Simulation summary

Calculations on HfTi2Zn (P4/mmm) with GAM yield a ΔH_f of -0.04 eV per atom.
With PBEsol, we obtain for VSi3C4 (Cm, monoclinic) a magnetic moment of 0.11 μ_B/atom.